DFT results

Crystal & Case & Method & Breaking Ru–F bond length [Å] & MBO(Ru–F) for the breaking bond & Breaking H–O bond length [Å] & MBO(H–O) for the breaking bond & Distance between the Ru and O atoms of the bond being made [Å] & MBO of the forming Ru–O bond \\
\hline
transition state for conversion of RuF5 and CH3CH2OH into Ru(CH3CH2O)F4 and HF by homogeneous vapor-phase protonolysis & quartet path & ωB97X-D3(BJ) & 2.11 & 0.43 & 1.40 & 0.26 & 1.93 & 0.78 \\